Simulation summary

crystal & symmetry & system & functional & remark & result \\
\hline
Tb2Ni3Ir & R-3m, no. 166 & (10-11) facet & RPBE & - & RPBE energy barrier for dissociative chemisorption of N2(g) 0.53 eV; DFT-RPBE N2 dissociation barrier relative to the adsorbed molecule 1.70 eV; N2 dissociation TS energy (RPBE) 0.53 eV; adsorption energy of intact N2 (RPBE) -1.17 eV \\
Th2Rh2In & P4/mbm & (201) surface & RPBE & - & RPBE energy barrier for dissociative chemisorption of N2(g) 0.73 eV; N2 dissociation TS energy (RPBE) 0.73 eV; RPBE dissociative adsorption energy of N2 (adjacent fragments) -0.17 eV \\
NdCoC2 & Amm2, no. 38 & (111) facet & RPBE & on the Co side of (111), nearest to C and Co & RPBE energy barrier for dissociative chemisorption of N2(g) 2.19 eV; DFT-RPBE N2 dissociation barrier relative to the adsorbed molecule 3.10 eV; N2 dissociation TS energy (RPBE) 2.19 eV; RPBE dissociative adsorption energy of N2 (adjacent fragments) 0.88 eV \\
AcRhSi & P213 & (110) surface & RPBE & on (110), nearest to Rh and Si & RPBE energy barrier for dissociative chemisorption of N2(g) 0.97 eV; DFT-RPBE N2 dissociation barrier relative to the adsorbed molecule 1.35 eV; N2 dissociation TS energy (RPBE) 0.97 eV; RPBE dissociative adsorption energy of N2 (adjacent fragments) -0.16 eV \\
Ca2AgGa & Amm2, no. 38 & (001) facet & RPBE & on the second side of (001), nearest to Ga & RPBE energy barrier for dissociative chemisorption of N2(g) 1.14 eV; DFT-RPBE N2 dissociation barrier relative to the adsorbed molecule 1.29 eV; N2 dissociation TS energy (RPBE) 1.14 eV; RPBE dissociative adsorption energy of N2 (adjacent fragments) 0.12 eV \\
LiMgFe4P4 & Cmmm, no. 65 & (111) facet & RPBE & - & RPBE energy barrier for dissociative chemisorption of N2(g) 1.41 eV; DFT-RPBE N2 dissociation barrier relative to the adsorbed molecule 1.98 eV; N2 dissociation TS energy (RPBE) 1.41 eV; adsorption energy of intact N2 (RPBE) -0.58 eV; RPBE dissociative adsorption energy of N2 (adjacent fragments) 0.08 eV \\
ZrMoP & P-62m, no. 189 & (11-21) facet & RPBE & on the ZrP side of (11−21), nearest to Mo & RPBE energy barrier for dissociative chemisorption of N2(g) 0.07 eV; RPBE dissociative adsorption energy of N2 (adjacent fragments) -2.16 eV \\
CaY2SnC & P4/mmm, no. 123 & (001) facet & RPBE & on the Y2C side of (001), nearest to C and Y & RPBE energy barrier for dissociative chemisorption of N2(g) 0.56 eV; RPBE dissociative adsorption energy of N2 (adjacent fragments) -2.35 eV \\
Sr2Ir5B4 & Fmmm, no. 69 & (010) facet & RPBE & - & RPBE energy barrier for dissociative chemisorption of N2(g) 1.14 eV; DFT-RPBE N2 dissociation barrier relative to the adsorbed molecule 2.39 eV; N2 dissociation TS energy (RPBE) 1.14 eV; adsorption energy of intact N2 (RPBE) -1.25 eV; RPBE dissociative adsorption energy of N2 (adjacent fragments) 0.53 eV \\
Nb2TcRhAs2 & P2_1/m, no. 11 & (10-1) facet & RPBE & on (10−1), nearest to Nb & RPBE energy barrier for dissociative chemisorption of N2(g) 1.14 eV; DFT-RPBE N2 dissociation barrier relative to the adsorbed molecule 1.59 eV; N2 dissociation TS energy (RPBE) 1.14 eV \\
LaAuSi & I4_1md, no. 109 & (112) facet & RPBE & on the Si side of (112), nearest to Si & RPBE energy barrier for dissociative chemisorption of N2(g) 1.01 eV; DFT-RPBE N2 dissociation barrier relative to the adsorbed molecule 0.55 eV \\
TbAcNi2Si4 & Amm2, no. 38 & (011) facet & RPBE & on the Tb side of (011), nearest to Si & RPBE energy barrier for dissociative chemisorption of N2(g) 0.87 eV; DFT-RPBE N2 dissociation barrier relative to the adsorbed molecule 1.19 eV; N2 dissociation TS energy (RPBE) 0.87 eV; RPBE dissociative adsorption energy of N2 (adjacent fragments) -0.70 eV \\
LaPdIn & P-62m, no. 189 & (11-21) facet & RPBE & on the LaPd side of (11−21), nearest to Pd & RPBE energy barrier for dissociative chemisorption of N2(g) 1.28 eV; N2 dissociation TS energy (RPBE) 1.28 eV \\
Ca2Ni2Al & C2/c, no. 15 & (110) facet & RPBE & - & RPBE energy barrier for dissociative chemisorption of N2(g) 0.76 eV; DFT-RPBE N2 dissociation barrier relative to the adsorbed molecule 1.41 eV; N2 dissociation TS energy (RPBE) 0.76 eV; adsorption energy of intact N2 (RPBE) -0.65 eV; RPBE dissociative adsorption energy of N2 (adjacent fragments) -0.17 eV \\
ThCu2Si2 & I4/mmm, no. 139 & (103) facet & RPBE & on (103), nearest to Si & RPBE energy barrier for dissociative chemisorption of N2(g) 0.85 eV; DFT-RPBE N2 dissociation barrier relative to the adsorbed molecule 1.02 eV; N2 dissociation TS energy (RPBE) 0.85 eV \\
ScOsGe & P-62m, no. 189 & (11-21) facet & RPBE & on the ScGe side of (11−21), nearest to Os & RPBE energy barrier for dissociative chemisorption of N2(g) 0.72 eV; DFT-RPBE N2 dissociation barrier relative to the adsorbed molecule 1.14 eV; N2 dissociation TS energy (RPBE) 0.72 eV; RPBE dissociative adsorption energy of N2 (adjacent fragments) -0.43 eV \\